{"compound": "non-crystalline InGaZnO4 formed by cooling at 270 kelvin per picosecond", "system": "In atom (bonded to 5 O at 2.07 to 2.20 Å), defect-free, quenched sample 6", "method": "LAK on r2SCAN geometries", "remark": "such values missed their lab check, which had only other elements; a learned potential made the glass", "¹¹⁵In NMR quadrupolar coupling parameter C_Q [MHz]": 352}